Simulation summary

Task: estimate the r2SCAN+rVV10 result for C₆H₁₄CuO₈ (P2₁/c).
Answer: Cu local moment 0.73 μ_B

Task: estimate the r²SCAN result for Y5Si2Bi (I4/mcm).
Answer: Si local moment -0.04 μ_B and Bi local moment -0.05 μ_B

Task: estimate the r²SCAN result for Fe6Si (R-3m).
Answer: Si local moment -0.11 μ_B

Task: estimate the r²SCAN result for EuB4O7 (Pmn21).
Answer: Eu local moment 6.80 μ_B

Task: estimate the r2SCAN+U result for La1 Np1 O6 Y1 (P-31c).
Answer: Np local moment 1.05 μ_B and O local moment -0.05 μ_B

Q: What does r²SCAN give for Li2YPuS4 (P2/m)?
A: The Pu local moment is 4.69 μ_B.

Q: What does r2SCAN+U give for Ba(VO)2(HSeO3)2(SeO3)2 (P21/c)?
A: The V local moment is 0.72 μ_B.

Task: estimate the r²SCAN result for HfMn11B (P1).
Answer: Hf local moment -0.11 μ_B

Task: estimate the r²SCAN result for Fe1 Nb1 Ti2 (P4/mmm).
Answer: Ti local moment -0.34 μ_B and Fe local moment 1.33 μ_B

Task: estimate the r²SCAN result for Au1 C1 Y3 (Pnma).
Answer: C local moment -0.03 μ_B

Task: estimate the r2SCAN+rVV10 result for C12H20CoN10O6 (P-1).
Answer: Co local moment 2.61 μ_B

Task: estimate the r²SCAN result for Al2 Co9 Y1 (P4/mbm).
Answer: Y local moment -0.24 μ_B and Al local moment -0.06 μ_B